Simulation summary

Calculations on a neutral B interstitial in ScZnGa5 (P4/mmm) (28-atom cell, from the pure elements) with r2SCAN meta-GGA (remark: doubtful: two programs disagree under PBEsol) yield a ΔEf of 1.12 eV.
With DSH, we obtain for Xeᵢ (q = 0) in rhombohedral MgIn₂SnO₆ (R3) (40 atoms per supercell) a computed widest DOS gap near the Fermi level EF of 3.893 eV and a computed gap between the highest occupied and lowest unoccupied levels of 3.893 eV.
With r2SCAN+rVV10, we obtain for the (101̄1) rhombohedral CoNi₂Al₂ surface (R3̄m) (9.1 Å slab) a DOS within ~0.2 eV of EF of 0.685 states/eV per atom, a spin polarization near EF of -35.04 % and a max. atomic spin moment ms of 1.309 μ_B.
Calculations on Inᵢ (q = 0) in monoclinic In₃GaAl₄N₈ (Pm) (32-atom supercell, referenced to the pure elements) with DFT-LDA (remark: doubtful: it includes the strain energy of another functional's geometry) yield a ΔEf of 7.28 eV.